DFT results

r2SCAN meta-GGA gives the (010) face of O4 Ti1 W1 (P2$_{1}$2$_{1}$2) (thickness t = 9.9 Å) a computed E$_{g}$ (direct) of 0.588 eV.